We ran r2SCAN+rVV10 on C10H10Br4MnN2 (space group C2/c) and found that its net magnetic moment μ is 0.0 μB/atom.